Computed values

wurtzite beryllium oxide [P63mc], interstitial chromium
functional: DD-RSH-CAM
distance from the Cr atom to its nearest neighbour, O (charge +4): 1.79 Å
distance from the Cr atom to its nearest neighbour, O (charge +3): 1.88 Å
distance from the Cr atom to its nearest neighbour, O (charge +2): 1.90 Å
distance from the Cr atom to its nearest neighbour, O (charge +1): 1.98 Å
distance from the Cr atom to its nearest neighbour, Be (charge -3): 1.83 Å
distance from the Cr atom to its nearest neighbour, O (charge -4): 1.97 Å

polar orthorhombic zirconium dioxide, interstitial chromium
functional: hybrid DFT (HSE06)
remark: this charge state isn't settled
distance from the Cr atom to its nearest neighbour, O (charge -2): 2.00 Å